Zn<sub>3</sub>CdS<sub>2</sub>Se<sub>2</sub> (Fmm2) was studied in PET-OMat-S (machine-learned potential), where its modulus of rigidity (Hill average) equals 26.19 GPa, its Hill Young's modulus E<sub>H</sub> equals 68.33 GPa, its highest Γ-point phonon frequency of the simulation cell equals 291.2 1/cm and its ΔE<sub>mix</sub> vs. P-4m2 Cd<sub>2</sub>SSe and P-4m2 Zn<sub>2</sub>SSe equals 8.399 meV atom⁻¹.
Within PBE+D3(BJ), chlorine incorporated on the sulfur sublattice (site 2 of 3) in Sb<sub>2</sub>STe<sub>2</sub> (P3m1) (1 in every 9 substituted) is found to have an energy of substitution of -0.22 eV.
The neutral niobium vacancy in a sheet of NbWS<sub>3</sub>Se (36-atom host supercell) was studied in LDA (remark: doubtful), where its density of states within about 0.4 eV of the Fermi energy equals 0.501 states/eV per atom.
Within GGA-PBEsol, the (110) surface of zinc-blende CdSe (F-43m) (8.7 Å film) (remark: doubtful: it includes the strain energy of another functional's geometry) is found to have a γ<sub>surf</sub> of 0.33 J/m².
Within GGA-PBEsol, the (11-20) surface of HgZnS2 (P3m1) (7.9 Å film) is found to have an ionization energy of 5.92 eV.
A two-dimensional (2D) nanosheet of Bi<sub>2</sub>BrI<sub>5</sub> (Cm) (2-layer-thick film) was studied in r2SCAN+D4, where its calculated E<sub>g</sub> equals 2.70 eV.
Within SevenNet-0 (machine-learned potential), AgCuCl<sub>2</sub> (P3m1) is found to have a bulk modulus K of 43 GPa.
The (100) surface of Pt2GeSi (Pmma) (5.0 Å film) was studied in GGA-PBEsol, where its density of states within about 0.2 eV of the Fermi energy equals 0.167 states/eV per atom.
Zr<sub>4</sub>NiPd<sub>3</sub>Sn<sub>4</sub> (P-43m) was studied in PET-OMat-S (machine-learned potential), where its modulus of rigidity (Hill average) equals 58.49 GPa, its Hill Young's modulus E<sub>H</sub> equals 150.5 GPa, its highest Γ-point phonon frequency of the simulation cell equals 210.6 1/cm, its ΔE<sub>mix</sub> vs. F-43m ZrNiSn and F-43m ZrPdSn equals 4.505 meV atom⁻¹, its VRH Poisson's ratio equals 0.286 and its longitudinal wave velocity of the polycrystalline aggregate equals 4.952 km/s.
Bi<sub>2</sub>Sc<sub>2</sub>S<sub>3</sub>Te<sub>3</sub> (Cm) was studied in optB88-vdW, where its calculated E<sub>g</sub> equals 0.84 eV.
Within GGA-PBE, a two-dimensional (2D) nanosheet of Re<sub>3</sub>Te<sub>2</sub>Se<sub>2</sub>Br (P-1) (1-layer slab) is found to have an electron affinity (EA) of 5.02 eV.
Ta substituting for Hf in HfNbSnS6 (P3m1) (1 in 4) was studied in PBE+D3(BJ), where its energy of substitution equals 1.71 eV.
Within MACE-MPA-0 (machine-learned potential), PbFe8SbAs2 (I4mm) is found to have a modulus of rigidity (Hill average) of 27.86 GPa, a Hill Young's modulus E<sub>H</sub> of 74.17 GPa and a highest Γ-point phonon frequency of the simulation cell of 214.9 1/cm.
A two-dimensional (2D) nanosheet of ZrSe<sub>2</sub> (zirconium diselenide) was studied in GGA-PBE, where its electron affinity (EA) equals 5.12 eV.
Neutral antisite selenium on the molybdenum sublattice (site 4 of 4) in Mo<sub>4</sub>S<sub>5</sub>Se<sub>3</sub> (P3m1) (36-atom cell, μ<sub>i</sub> = μ<sub>i</sub>(pure element)) was studied in RPBE (remark: doubtful: it includes the strain energy of another functional's geometry), where its defect formation enthalpy ΔH<sub>f</sub> equals 6.40 eV.
A (100) slab of TiSnO<sub>4</sub> (I-4m2) (film thickness 3.8 Å) was studied in LDA, where its electron affinity (EA) equals 5.10 eV.
Within GGA-PBE, neutral interstitial copper in phenacite-type germanium nitride (28-site supercell, μ_N at the N-rich limit) is found to have a defect formation enthalpy ΔH<sub>f</sub> of 3.10 eV.
Within r²SCAN, a (010) slab of TiGeSi (Fdd2) (film thickness 10.8 Å) is found to have a density of states within about 0.2 eV of the Fermi energy of 0.610 states/eV per atom.
Within GGA-PBEsol, a (11-20) slab of CoNiCu (P3m1) (film thickness 3.7 Å) is found to have a net magnetic moment μ of 0.84 μB/atom.
Within MACE-MPA-0 (machine-learned potential), InAlS2O (C2) is found to have a mean atomic volume of 17.4 Å^3/atom.
Within PW91, HfCu (Pm-3m) is found to have a calculated E<sub>g</sub> of 0.00 eV.
Within r²SCAN, neutral interstitial hydrogen in β-Ti<sub>3</sub>Au (32-atom host supercell) is found to have a density of states within about 0.4 eV of the Fermi energy of 0.932 states/eV per atom.
Within r2SCAN+rVV10, a (100) slab of W<sub>3</sub>Mo<sub>2</sub> (slab thickness ca. 13 Å, Miller indices {211} in the underlying cubic lattice, Nb substitution at the outermost W positions) is found to have a calculated E<sub>g</sub> of 0.00 eV.
A (001) slab of WMoC (P2<sub>1</sub>/c) (film thickness 6.0 Å) was studied in GGA-PBEsol, where its mean nearest-neighbor separation equals 2.065 Å, its slab thickness between the outermost nuclei equals 4.634 Å and its shortest nearest-neighbor distance equals 2.035 Å.